Calculated properties

| compound | symmetry | theory | lowest optical phonon frequency at Γ (imaginary shown as negative) [cm-1] |
|---|---|---|---|
| AgTlSSe | I212121 | MACE-MPA-0 (machine-learned potential) | 36.76 |
| MgHg2S3 | Cc | DFT (r2SCAN) | 22.23 |
| Ga4AlAs5 | I-4m2 | PET-OMAD-S (machine-learned potential) | 56.83 |
| Ru3As2 | P-3m1 | hybrid DFT (HSE06) | 133.2 |